Ag interstitial in a-Al3O3N, charge state 0, averaged over cells / DFT-r2SCAN (remark: a learned potential made the glass) / atoms-in-molecules charge of Ag in the pre-migration state: 0.01 e / total magnetization at the starting point of the migration path: 1 μB / NN distance of Ag (initial state, IS, of the migration path): 2.26 Å / deformation energy of the glass, initial site of the hop: 2.33 eV
Ag interstitial in a-W64B20N16, relaxed from the largest voids, site-averaged / DFT-r2SCAN (remark: a learned potential made the glass) / Bader charge of Ag at the transition state of the easiest hop: -0.33 e / volume of the Bader basin of Ag at the easiest hop's saddle: 16.3 Å³ / local magnetic moment of Ag at the transition state of the lowest-barrier jump: 0 μB / nearest-neighbor distance of Ag at the saddle point of the lowest-barrier hop: 2.26 Å